{"formula": "tetragonal AgLa2Rh4Sb3", "sg": "No. 115", "case": "V(La)^{×}, calculated in a cell of 30 atoms", "xc": "GGA-PBEsol", "D(E) averaged from about 0.4 eV below to about 0.4 eV above EF [states/eV per atom]": 0.629}
{"formula": "monoclinic CrV3W", "sg": "No. 12", "case": "(0 0 1) slab, d_slab = 17.5 Å", "xc": "N12", "D(E) averaged from about 0.2 eV below to about 0.2 eV above EF [states/eV per atom]": 1.070}
{"formula": "hexagonal AlFe3Sc2", "sg": "No. 194", "xc": "PET-OMat-S (machine-learned potential)", "remark": "without LO-TO splitting", "highest optical phonon frequency at Γ [cm^-1]": 355}
{"formula": "orthorhombic AlHfNTi2", "sg": "No. 63", "case": "B(i)^{×}, supercell size: 30 atoms, reference: pure elements", "xc": "vdW-DF3-opt2", "remark": "doubtful: it includes the strain energy of another functional's geometry", "E_f [eV]": 0.65}
{"formula": "orthorhombic CdPSbSn", "sg": "No. 24", "case": "Fe(Sn), 1-in-8 replacement", "xc": "r²SCAN+rVV10", "remark": "doubtful: it includes the strain energy of another functional's geometry", "ΔE_sub [eV]": 1.15}
{"formula": "tetragonal Cu3NiSi4Zr2", "sg": "No. 115", "case": "Pd(Cu) (site 1 of 3), 1-in-12 replacement", "xc": "HSE", "ΔE_sub [eV]": -0.77}
{"formula": "wurtzite BN", "case": "Se(B), 1-in-24 replacement", "expt.": "undoped BN (phase not stated): band gap = 6.4 eV (300 K, indirect)", "xc": "r²SCAN", "computed widest gap in the density of states around EF [eV]": 1.677, "computed energy gap between occupied and unoccupied states [eV]": 0.000}
{"formula": "trigonal Hf6N2O", "sg": "No. 162", "case": "P(N), 1-in-6 replacement", "xc": "rev-vdW-DF2", "D(E) averaged from about 0.4 eV below to about 0.4 eV above EF [states/eV per atom]": 0.630}